FePd₆Au (#123), +1.5% biaxial strain parallel to (110); MACE-MPA-0 (machine-learned potential); energy relative to the unstrained cell 5.736 meV/atom; mean in-plane stress, positive in tension 3.910 GPa
glaserite K₃NaS₂O₈, -1.2% biaxial strain parallel to (101̄0); optB88-vdW; energy relative to the unstrained cell 1.220 meV/atom; mean in-plane stress, positive in tension -1.212 GPa
galena (PbS) (Fm-3m), +1.5% uniaxial strain along [001], other dimensions held; PBEsol; energy relative to the unstrained cell 2.527 meV/atom; uniaxial stress, positive in tension 2.030 GPa
indium monotelluride, nanosheet, biaxially strained in plane by +2%; LDA; energy relative to the unstrained cell 5.932 meV/atom; mean in-plane stress, positive in tension 1.160 N/m